First-principles data

Q: What does ωB97X-D3(BJ) give for the product complex of the vapor-phase ligand redistribution IrCl(CO)$_{3}$ + Al(C$_{2}$H$_{5}$)$_{3}$ → Ir(C$_{2}$H$_{5}$)(CO)$_{3}$ + Al(C$_{2}$H$_{5}$)$_{2}$Cl (spin singlet)?
A: The Al–Cl separation for the bond created by the reaction is 2.17 Å and the Al-Cl MBO (bond formed on reaction) is 0.98.

Q: What does DD-PBE0 on HSE06 geometries give for the C$_{\mathrm{O}}$-Mg$_{\mathrm{Hf}}$ associate in HfZrO$_{4}$ in Pc (polar orthorhombic phase, Hf and Zr in alternate (001) planes, charge -1, spin 1/2, on the O site with 2 Hf and 1 Zr at a mean 2.11 Å, about C1 symmetry, nucleus: Zr with 6 O at 2.06 to 2.44 Å and 1 C at 2.31 Å, 2.31 Å from the atom with the most spin) (remark: the isotropic part is numerically unsure by about 3 MHz; the isotropic part lacks core polarization)?
A: The isotropic hyperfine parameter a for zirconium-91 is -47.6 MHz.

Q: What does rev-vdW-DF2//r2SCAN+rVV10 give for the reaction Cr* + 3 F* + 2 Hacac(g) → Cr vacancy + CrF(acac)2(g) + 2 HF(g) at a top Cr atom (originally bonded to 5 F) on CrF$_{3}$(01$\bar{1}$2) at its fivefold site (lateral cell area of 1.27 nm²) (remark: r2SCAN+rVV10 missed its lab check on which materials etch; includes a rearrangement of the surface; its electronic state is in doubt)?
A: The net reaction energy per atom removed is 3.67 eV.

Task: estimate the HSE06 result for Mg on Al's site next to Zr on Al's site in alpha-Al2O3 in R-3c (charge +1, spin 1/2, about C1 symmetry, nucleus: Al with 6 O at 1.85 to 1.95 Å, 3.28 Å from the atom with the most spin) (remark: the isotropic part lacks core polarization).
Answer: isotropic hyperfine parameter a for ²⁷Al -9.07 MHz and axial part b of the aluminum-27 hyperfine interaction (A∥ = A$_{iso}$ + 2b) 0.64 MHz

Task: estimate the r²SCAN result for the Zr$_{\mathrm{Hf}}$-Cu$_{\mathrm{i}}$ associate in monoclinic HfO$_{2}$ (lowest-energy structure taken separately for each charge) (remark: not checked against measurements).
Answer: lowest eigenvalue of the elastic dipole tensor in charge state +1, with the Fermi level at the VBM (positive for lattice expansion) 4.8 eV, middle principal elastic dipole moment at charge +1, Fermi level at VBM (sign convention: positive expands the crystal) 7.9 eV and largest principal value of the elastic dipole tensor in charge state +1 with the Fermi level at the VBM (positive for lattice expansion) 14.6 eV

Q: What does HSE06 give for the Be$_{\mathrm{B}}$-V$_{\mathrm{N}}$ associate in hexagonal BN (at the measured lattice, charge +1, spin 1/2, about Cs symmetry, nucleus: N with 3 B at 1.38 to 1.48 Å, 1.38 Å from the atom with the most spin, mean of 2 alike, the higher in isotropic coupling's size of 2 such) (remark: this charge is never the stable one)?
A: The isotropic hyperfine parameter A$_{iso}$ of ¹⁴N is 7.07 MHz, the ¹⁴N anisotropic hyperfine constant b (A∥ = a + 2b) is 2.23 MHz, the net unpaired spin inside the atomic Voronoi polyhedron is 0.026 electrons, the atomic s spin population ρ$_{s}$ (PAW sphere) is 0.003 electrons and the p contribution to the site's PAW-sphere spin magnetisation is 0.017 electrons.

Q: What does PBEsol on r2SCAN geometries give for Mo_i in amorphous Zn$_{2}$SiO$_{4}$ (total charge +3, sample mean over the set of cells) (remark: not checked against measurements; a learned potential made the glass)?
A: The diffusion barrier for 10 Å of travel starting at the global-minimum site is 2.98 eV.

Task: estimate the RPBE result for an isolated platinum adatom on the (111) surface of iridium subjected to 1.5% tensile biaxial strain (remark: not checked against measurements).
Answer: E$_{d}$ (hopping, easiest direction) 0.233 eV

Q: What does r²SCAN give for P diffusion along the bcc Mo Σ3[1$\bar{1}$0](112) STGB (remark: this method missed its lab check)?
A: The E$_{m}$ of the substitutional P–Mo vacancy pair along [1$\bar{1}$0] is 1.62 eV, the E$_{m}$ of the substitutional P–Mo vacancy pair along [11$\bar{1}$] is 1.54 eV, the phosphorus interstitial or interstitialcy migration barrier in the [1$\bar{1}$0] direction is 1.29 eV and the phosphorus interstitial or interstitialcy migration barrier in the [11$\bar{1}$] direction is 1.56 eV.

Task: estimate the PBEsol on r2SCAN geometries result for silicon diffusing by the vacancy mechanism in hexagonal Hf in P6$_{3}$/mmc (substitutional on the Hf site, paired with V_Hf) (remark: not checked against measurements).
Answer: barrier to migration parallel to the (001) plane 1.09 eV, upper bound on the migration barrier for three-dimensional diffusion 1.23 eV, maximum saddle-point energy of the dopant-moving jumps, with the lowest dopant–vacancy pair as zero 1.09 eV and vacancy–solute binding energy, positive for attraction 0.08 eV

Q: What does HSE06 give for the Ga$_{\mathrm{As}}$-V$_{\mathrm{As}}$ associate in cubic GaAs (M$_{tot}$ = 0 μ_B at q = +1, M$_{tot}$ = 1 μ_B at q = 0, metastable state at q = 0)?
A: The (+1/0) thermodynamic transition level above the valence band edge is 0.50 eV and the (+1/0) thermodynamic transition level below the conduction band edge is 0.85 eV.

Task: estimate the HISS result for F on O's site in amorphous In-Ga-Zn oxide (In:Ga:Zn = 2:1:1) (remark: a learned potential made the glass; not checked against measurements).
Answer: standard deviation over sites of the Fermi level, counted upwards from the conduction band minimum, at which the ion takes two electrons and parts into a neutral O vacancy and a distant ion (charge +1) 0.13 eV

Task: estimate the rev-vdW-DF2 result for Ru(Me-amd)2(CO)2 adsorbed on Al-terminated RuAl(100) precovered with 4.3 C2H5 per nm² (1.61 nm² cell, Me-amd: N,N'-dimethylacetamidinate) (remark: this method missed its lab check on clean surfaces; it binds differently on the clean surface).
Answer: weakening of adsorption relative to the clean surface (positive if weaker) 1.26 eV

Task: estimate the DD-RSH-CAM result for the F$_{\mathrm{i}}$ defect in galena (PbS) in Fm$\bar{3}$m.
Answer: r$_{min}$(F–Pb), charge state q = -1 2.46 Å

Q: What does HSE06 ΔSCF on r2SCAN+rVV10 geometries give for an N atom (bonded to 2 C, and to Si of the surface) of intact adsorbed pyridine on F-terminated Si(111) (one F per top-layer Si atom) (surface coverage 0.87 nm⁻²) (remark: not checked against measurements; an idealized termination)?
A: The core-level N 1s binding-energy shift relative to N bonded to 2 C in gaseous pyridine is 2.51 eV.

Task: estimate the GGA-PBEsol result for the band of the Si-N stretch of NH2 bonded to Si (mixed with the motion of the slab's own bonds; 7 modes per cell) at the reacting site before the step N-H* + MoCl5 → N-MoCl4* + HCl on β-Si$_{3}$N$_{4}$(0001) surface terminated with 6.0 NH$_{2}$ and 6.0 NH per nm² (lateral cell size 1.5 nm²).
Answer: avg. bond length (stretching bonds) 1.732 Å

Task: estimate the r²SCAN result for cubic CuBe in Pm$\bar{3}$m (tensile axis ∥ [111], all other σ$_{ij}$ = 0) (remark: past the first instability in r2SCAN).
Answer: effective elastic modulus of the slowest sound wave at tensile strain ε = 12.5% 7.3 GPa and effective elastic modulus of the slowest sound wave at tensile strain ε = 20% -10.6 GPa

Q: What does r²SCAN give for an O atom (bonded to 3 In; 3.24 Å from the defect) at an O vacancy (charge 0; the missing O was bonded to 4 In; nearest metals In at 1.4 Å, In at 2.0 Å, In at 2.4 Å, In at 2.5 Å and Zn at 3.3 Å) in amorphous In-Zn oxide (In:Zn = 1:1) (remark: not checked against measurements; a learned potential made the glass; with the core hole its sign may differ)?
A: The initial-state O 1s core-level shift (CLS) from the mean O binding energy in the defect-free film is 0.12 eV and the change in the atom's initial-state O 1s binding energy on introducing the defect is -0.08 eV.

Task: estimate the r²SCAN result for an O atom (bonded to 2 Ga and 1 Zn; 3.58 Å from the defect) at interstitial H (charge +1; as a hydroxyl; nearest metals Ga at 2.3 Å, Ga at 2.8 Å, Ga at 2.9 Å, Zn at 2.9 Å and Ga at 3.1 Å) in Ga-Zn-O in the amorphous phase (Ga:Zn at. ratio 5:1) (remark: not checked against measurements; a learned potential made the glass; without the cell's charged background, about 0.2 eV higher per unit of positive charge; with the core hole its sign may differ).
Answer: initial-state O 1s core-level shift (CLS) from the mean O binding energy in the defect-free film 0.16 eV and change in the atom's initial-state O 1s binding energy on introducing the defect 0.24 eV

Q: What does HISS give for an O vacancy near the interface of amorphous ZrO2 on amorphous Al2O3 (0.0 Å into the amorphous Al2O3 from interface 1, at a site bonded to 2 Al + 1 Zr) (remark: one site in one model; not converged with the cell's size; an unsure charge correction; a lower structure may be missing; the same calculation in HSE06 missed its lab check)?
A: The effective electron correlation energy, U_eff, of the defect in charge state +1 is 0.44 eV.

Q: What does rev-vdW-DF2 give for the transition-state structure for O diffusing into CoSi$_{2}$(110) (Co/Si termination) (9.9 oxygen atoms per square nanometre adsorbed (8 per cell), the most weakly bound one between its most stable site up to 2.15 Å deep and its most stable site 2.15 to 4.3 Å deep, the others staying on the surface)?
A: The maximum displacement d$_{max}$ of any host atom in response to all O in the supercell is 1.00 Å and the elastic energy stored in the cell's host lattice by all its oxygen atoms is 6.05 eV.

Task: estimate the r²SCAN result for Ga_i in amorphous La$_{2}$Si$_{2}$O$_{7}$ (charge state q = +3, lowest-energy site per supercell, averaged over supercells) (remark: this method missed its lab check; a learned potential made the glass).
Answer: minimum interatomic distance to Ga 1.80 Å

Q: What does HSE06 (relaxed in HSE06) give for H at an interstitial site in low-density amorphous InGaZnO$_{4}$, ρ = 4.75 g cm⁻³ (simulation cell of 168 atoms, sample ID 7, Fermi level at the conduction band bottom, energies vs. ½H$_{2}$) (remark: a learned potential made the glass; the activation energy is too high, to judge by measurements)?
A: The formation plus migration energy for long-range diffusion, from the lowest-energy site, charge state +1 is 0.38 eV.

Task: estimate the HSE06 on r2SCAN geometries result for MgZnO$_{2}$ (Pmc2₁) with 6.25% Mo substitution for Mg (1.3×10²¹ cm⁻³) (ordered alloy, periodic array of neutral dopants, at the undoped r2SCAN lattice, site symmetry 1, no spin-orbit coupling) (remark: this method missed its lab check; another form is close in energy, and other methods may prefer it).
Answer: m*$_{opt}$ along a (rigid-band model of the undoped host at the same electron density) 0.480 m₀, conductivity effective mass along b for the undoped host with rigid bands filled to the same electron concentration 0.496 m₀ and optical effective mass for E ∥ c (pure host, rigid bands, equal electron count) 0.488 m₀